DFT results

Compound  Space group  System  Theory  Remark  Result
rocksalt-structured AlN with 25% of its cation sites taken by Ca and 25% by Zr  -  relaxed lattice parameters and positions (zero stress), one Al<sub>24</sub>Ca<sub>12</sub>Zr<sub>12</sub>N<sub>48</sub> SQS, no configurational averaging  HSE06 on r²SCAN+rVV10 geometries  not checked against measurements  valence-band maximum relative to that of the wurtzite phase, aligned at the anions -0.22 eV; conduction band minimum relative to that of the wurtzite phase, anion-aligned -0.27 eV
a-Si<sub>3</sub>N<sub>4</sub> surface bearing 4.3 NH<sub>2</sub> groups and 4.3 NH groups per nm²  -  (dimethylamino)trimethylsilane adsorbed, supercell area 1.16 nm², p<sub>gas</sub> = 10 Pa  transition-state theory on HSE06-D3(BJ)//r²SCAN+rVV10  not checked against measurements; one patch of a glass that a learned potential made; the slab has a lower form  log10 of the equilibrium fractional coverage of the molecular (non-dissociated) precursor state at 250 °C, ignoring its reactions -7.2
Ir(211) slab with a CH<sub>2</sub>CHCH<sub>2</sub> adsorbate layer  -  slab cell with a surface area of 1.09 nm²  rev-vdW-DF2  a forced packing, past saturation  average formation energy per adsorbate with respect to CH<sub>4</sub> and H<sub>2</sub> gases, 6.4 adsorbates/nm² 2.44 eV; average formation energy per adsorbate with respect to CH<sub>4</sub> and H<sub>2</sub> gases, 7.3 adsorbates/nm² 2.85 eV
a-HfO<sub>2</sub> with OH coverage of 6.7 nm⁻²  -  surface O atom (bonded to 2 H and Hf; donating an H bond to O; 1.2 Å below the adsorbate-free surface's top heavy atom) beside intact adsorbed HF, surface coverage 0.84 nm⁻²  r²SCAN ΔSCF on r²SCAN+rVV10 geometries  its lab check passed, but had no case like this; one small patch, and a learned potential made the glass; partly dissociated, with a bond stretched by over 18%; at best metastable, as a reacted form is lower  O 1s binding energy (referenced to the vacuum level of the adsorbate-free surface, calibrated to one measured line) 536.03 eV; binding energy offset of the oxygen 1s photoemission peak from the substrate's own peak 1.69 eV; O 1s initial-state shift vs. the substrate line 0.44 eV; final-state relaxation term in BE(O 1s) − BE(substrate O 1s) 1.25 eV
amorphous phase of In-Ga-Zn-O with 1:4:1 cation stoichiometry  -  Zn atom (with a share of the trapped electrons; neighbours O at 1.99, 2.05, 2.15 and 2.20 Å; nearest metal Ga at 2.40 Å; 3.17 Å from the defect) at an O vacancy holding one H (charge -1; as H on metal; the missing O was bonded to 3 Ga; nearest metals Ga at 1.8 Å, Ga at 2.2 Å, Ga at 2.4 Å, Ga at 2.8 Å and Zn at 3.2 Å)  HSE06 ΔSCF on r²SCAN geometries  not checked against measurements; a learned potential made the glass; it may ionize in a larger cell; metals trap two of the electrons, and in HSE06 such forms are almost never as stable as charge +1; without the cell's charged background, about 0.2 eV higher per unit of positive charge  ΔE<sub>B</sub>(Zn 2p) with respect to the pristine-film Zn average -0.59 eV
GeH<sub>4</sub> adsorption on TiN(111) carrying a complete O overlayer in the positions of the next N plane  -  adsorbed without dissociation, 1.08/nm²  rev-vdW-DF2  not checked against measurements; an idealized termination  electronic adsorption energy ΔE<sub>ads</sub>, exothermic negative -0.19 eV
gas-phase dissociative ionization e⁻ + VO(OiPr) → V(OiPr)⁺ + O + 2 e⁻  -  -  ωB97M-V//ωB97X-D3(BJ)  not checked against measurements  thermodynamic threshold energy at 0 K 12.64 eV
H_i defect in amorphous In-Ga-Zn oxide, cation ratio In:Ga:Zn = 2:2:1  -  168-atom supercell, sample 7, E<sub>F</sub> at the CBM, referenced to ½H<sub>2</sub>  DFT-r2SCAN  a learned potential made the glass; not checked against measurements  formation energy of the energetically most favourable site, charge +1 -1.19 eV; formation energy at the most stable site in charge state -1 (hydride only at charge -1) 0.83 eV
rhombohedral lithium niobium oxide (LiNbO<sub>3</sub>)  R3c, No. 161  isostructural with LiNbO<sub>3</sub>, stretched biaxially to equal strains in the (10-10) plane, thickness free to change  DFT-r2SCAN  -  strain energy E<sub>s</sub> at biaxial strain ε = 6.9% 60.9 meV atom⁻¹; strain energy E<sub>s</sub> at biaxial strain ε = 8% 76.0 meV atom⁻¹; strain energy E<sub>s</sub> at biaxial strain ε = 10% 102.5 meV atom⁻¹
non-polar orthorhombic (Pbcn) HfO2 with Si on 6.25% of the cation sites, with the dopants filling adjacent cation planes in turn, normal to the polar phase's c axis  -  Hf<sub>30</sub>Si<sub>2</sub>O<sub>64</sub> supercell, cell shape and volume relaxed to zero stress  DFT-PBEsol  not checked against measurements  ΔE vs. Pca2_1 35.0 meV per formula unit
F-covered α-cristobalite SiO<sub>2</sub>(101), 4.9 F per nm²  -  ligand transfer F* + Si(CH3)4 → CH3* + SiF(CH3)3, which hands CH3 to a top Si atom (originally bonded to 3 O and 1 F), 1.63 nm² slab cell  RPBE//r²SCAN+rVV10  not checked against measurements  binding energy of the reactant on the surface before reaction (negative if bound) 0.23 eV; E<sub>rxn</sub>, isolated reactants to isolated products -0.23 eV; reaction energy with products still adsorbed, relative to the separated reactants -0.02 eV; product desorption energy -0.21 eV
individual Bi atom on the (111) surface of Cu  -  -  transition-state theory on PBEsol with r²SCAN+rVV10's prefactor  the same calculation in r2SCAN+rVV10 missed its lab check on barriers; only a scale, as the barrier is under 3 kT  per-path rate constant for hopping in the lowest-barrier direction at 25 °C 2.8e+11 s⁻¹; per-path rate constant for hopping in the lowest-barrier direction at 100 °C 3.6e+11 s⁻¹; per-path rate constant for hopping in the lowest-barrier direction at 250 °C 4.8e+11 s⁻¹; per-path rate constant for hopping in the lowest-barrier direction at 400 °C 5.7e+11 s⁻¹
low-density a-InGaZnO<sub>4</sub> (ρ = 5.53 g/cm³)  -  Ga atom (bonded to 4 O; to 5 O without the defect; 2.24 Å from the defect) at an O vacancy (charge +2; the missing O was bonded to 2 Ga and 3 Zn; nearest metals Zn at 2.1 Å, Ga at 2.2 Å, Zn at 2.4 Å, Zn at 2.4 Å and Ga at 2.8 Å)  LAK on r²SCAN geometries  such values missed their lab check; a learned potential made the glass; includes a lasting rearrangement of the glass  ⁷¹Ga QCC (C_Q) -17.3 MHz
O vacancy near the interface of amorphous Al<sub>2</sub>O<sub>3</sub> on the (001) surface of bixbyite In<sub>2</sub>O<sub>3</sub>  -  distance to interface 1: 4.7 Å, bixbyite In<sub>2</sub>O<sub>3</sub> side  HISS  one site in one model; shallow levels aren't counted  equilibrium charge state (E<sub>F</sub> at the VBM of bixbyite-phase In<sub>2</sub>O<sub>3</sub>) 2 e; charge state of lowest formation energy with E<sub>F</sub> at the CBM of In<sub>2</sub>O<sub>3</sub> in the bixbyite structure 0.00 e
dissociation of adsorbed PF into adsorbed F and P on Rh(211)  -  -  rev-vdW-DF2  -  F-P bond length in the transition state (breaking bond) 2.52 Å; abs(ν<sub>imag</sub>) at the TS, rigid slab 80 cm-1; net Bader charge of the adsorbate at the transition state -0.38 e; ZPE correction to E<sub>a</sub>,fwd -0.03 eV
bulk SnO<sub>2</sub> (P42/mnm) in which Ti substitutes for 4.17 mol% of the Sn (dopant density 1.1×10²¹ cm⁻³)  -  neutral dopants arranged periodically, fixed undoped r2SCAN cell, without spin-orbit interaction  DFT-r2SCAN  not checked against measurements  doped-to-undoped conduction band velocity ratio at the filling level for one electron per dopant, corrected for supercell band folding 0.94; conduction-band unfolding weight at the nominal Fermi energy for one electron per impurity 95 %; titanium admixture in the conduction band at the level reached if each dopant gave one electron 1.2 %; projected weight of the undoped conduction band on the atom to be replaced, at the level one electron per dopant would reach 2.2 %
gaseous dichlorodioxomolybdenum (MoO2Cl2)  -  O atom (bonded to Mo; one of 2 alike), molecule in isolation  PBEsol ΔSCF on r²SCAN+rVV10 geometries  its lab check passed, but lacked some of these elements  O 1s BE (vs. E<sub>vac</sub>, one-point calibration to experiment) 538.47 eV; O 1s core-level shift with respect to O bound to 2 H atoms in gaseous H<sub>2</sub>O -1.43 eV
a 5-atom Pt cluster on monolayer WSe2  -  lowest form found, unreacted with the surface  DFT-PBEsol  the same calculation in r2SCAN+rVV10 missed its lab check; a cluster changed between flat and heaped in this method; the flat form may be barely stable, or a saddle  cluster binding energy per atom vs. separated adatoms on the surface (positive = bound) 1.00 eV; detachment energy of one atom to an isolated adatom 1.29 eV; E<sub>f</sub>/atom, referenced to the bulk metal 2.24 eV; splitting energy into 3-atom + 2-atom adsorbed clusters 2.95 eV
wurtzite AlN  P6<sub>3</sub>mc, No. 186  substitutional zinc impurity at the aluminum site, total magnetization (μB): 1 for q = 0, 0 for q = -1  DD-r²SCAN  such barriers missed their lab check, and real ones can be far lower  Marcus barrier for hole capture in charge state -1 0.12 eV
IrF<sub>6</sub> on the Si-terminated IrSi(011) surface (axes b < a < c)  -  -  detailed balance with unit sticking on r²SCAN+rVV10//rev-vdW-DF2  the same calculation in rev-vdW-DF2 missed its lab check on binding energies  log10(k<sub>des</sub>/s⁻¹) at 200 °C -35.3; log10(k<sub>des</sub>/s⁻¹) at 300 °C -26.4; log10(k<sub>des</sub>/s⁻¹) at 400 °C -20.2
In at the coincidence-type interphase boundary between (111)-oriented Cu and (0001)-oriented, Ta-terminated trigonal Ta<sub>2</sub>N  -  most favorable segregation site, 1 solute per 0.72 nm², supercell with 13:9 surface cells, rotation angle 13.9°, in-plane strains in Ta<sub>2</sub>N of -1.2% and -1.2%  DFT-r2SCAN  an idealized interface, with no sites tried inside the Ta2N  smallest In-Cu spacing around the In solute 2.61 Å; q<sub>Bader</sub> of the In solute 0.40 e; site volume of the In solute from Voronoi tessellation 13.0 Å³
uncovered (110) face of molybdenum  -  Hf atom (in Cl3Hf; bonded to 3 Cl, and to 4 Mo of the surface) of the adsorbed product of the step HfCl4 → HfCl3* + Cl*, surface coverage 0.89 nm⁻²  r²SCAN on r²SCAN+rVV10 geometries  the product may have lower forms  Bader effective charge of hafnium in the ground state 1.76 e; atoms-in-molecules (AIM) charge on Hf with the core vacancy present and its charge counted 1.30 e; core-hole-induced increase in the adsorbate's Bader electron count (overestimates CT) 1.30
hexagonal Ti  P6<sub>3</sub>/mmc, No. 194  interstitial oxygen (O<sub>i</sub>) diffusion, fast-diffusion direction, little anisotropy, H<sub>2</sub>O/H<sub>2</sub> atmosphere at 1 bar per gas, dilute-limit model excluding compound formation  r²SCAN + harmonic transition-state theory  this method missed its lab check on diffusivities; beyond the dilute limit, so only a formal value  common logarithm of the permeability coefficient in atoms per metre per second at 100 °C 40.8; common logarithm of the permeability coefficient in atoms per metre per second at 400 °C 31.8; common logarithm of the permeability coefficient in atoms per metre per second at 800 °C 27.8
fluorinated monoclinic ZrO2(-111), with 18.0 F per nm²  -  -  HSE06//r²SCAN+rVV10  the surface is metastable, as it has a lower form; a thin slab's edges, which may be those of its other face  valence band edge position vs. vacuum -10.42 eV; absolute CBM position (vacuum level at 0) -4.66 eV
product complex of the gas-phase reaction Hf(CH3O)3Cp + HOSiH2OSiH2OH → Hf(OSiH2OSiH2OH)(CH3O)2Cp + CH3OH  -  singlet; second reactant: a molecular model of a pair of neighbouring silanols; surface modeled: silica  r²SCAN-D4//ωB97X-D3(BJ)  not checked against measurements  ΔH_298 with respect to the isolated reactants -96.8 kJ mol⁻¹
model native oxide of W: a-WO<sub>3</sub>, 4.1 OH nm⁻²  -  reaction O-H* + Hf(OtBu)4 → O-Hf(OtBu)3* + tBuOH (Hf(OtBu)4 = tetrakis(tert-butoxo)hafnium), supercell area 1.46 nm², p<sub>gas</sub> = 10 Pa  transition-state theory on ωB97M-V//r²SCAN+rVV10  r2SCAN+rVV10 missed its lab check on sticking probabilities; an upper limit; no saddle was found; one patch of a glass that a learned potential made  log10 of the reactive sticking coefficient at 250 °C 0.0
N dangling bond (backed by three Ga) with added H near the interface of Al2SiO5 on GaN(0001)  -  in the GaN, 1.2 Å away from interface 2 with Al<sub>2</sub>SiO<sub>5</sub>, nitrogen face (000-1)  DFT-HSE06  one site in one model; a lower structure may be missing; not checked against measurements  energy required to remove the H atom to a free neutral atom at fixed defect charge +1 4.85 eV; energy required to remove the H atom to a free neutral atom at fixed defect charge 0 4.86 eV; E<sub>bind</sub>(H) (relative to the isolated atom, ε<sub>F</sub> at the VBM of GaN, positive if exothermic) 5.04 eV; hydrogen binding energy referenced to the isolated atom (Fermi energy at the center of the GaN bandgap, positive if favorable) 4.86 eV; H binding energy relative to the gas-phase atom (positive when bound, electron chemical potential at the GaN CBM) 3.30 eV
zinc-blende GeSi  -  substitutional lithium impurity at the germanium site, dopant-favourable growth limit, (Δμ_Li, Δμ_Ge) = (-0.6, 0) eV with respect to the elements  r²SCAN with HSE06 band edges  not converged with the cell's size; not checked against measurements  charge-state -1 formation energy (E<sub>F</sub> at the VB maximum) 4.12 eV; E<sub>form</sub> (E<sub>F</sub> at midgap) 3.57 eV
MoF<sub>6</sub> on clean CoSi<sub>2</sub>(111) with a Si-Co-Si trilayer termination  -  adsorbed without dissociation, 0.91/nm²  r²SCAN+rVV10  partly dissociated, with a bond stretched by over 18%; distant slab atoms move, so it may depend on the cell's size; at best metastable, as a reacted form is lower in r2SCAN+rVV10  sum of the net atomic Bader charges over the adsorbate -2.00 e; work function change upon adsorption 0.51 eV; magnitude of the net Hirshfeld spin moment on the adsorbate 2.11 Bohr magnetons
diamond cubic Si  Fd-3m  interstitial vanadium (V, which isn't a vacancy), net spin 3 μB at charge +2 and 4 μB at charge +1  HISS  this level is far from its measurements  mass-weighted displacement ΔQ between charge states +2 and +1 0.37 amu^½ Å; maximum ionic displacement between the +2 and +1 charge states 0.02 Å
reaction C<sub>2</sub>HF<sub>5</sub>(g) + e⁻ → C<sub>2</sub>F<sub>5</sub>⁻(g) + H(g)  -  parent molecule: pentafluoroethane  ωB97M-V//ωB97X-D3(BJ)  not checked against measurements  thermodynamic threshold energy at 0 K 2.43 eV
orthorhombic rhodium silicide (RhSi)  Pnma, No. 62  (110) facet, outer planes as cut: Si/Rh2/Si/Si at depths of 0.0/0.5/1.0/1.4 Å, axes: 5.6 × 3.1 × 6.4 Å  optB88-vdW//rev-vdW-DF2  not checked against measurements  workfunction 4.85 eV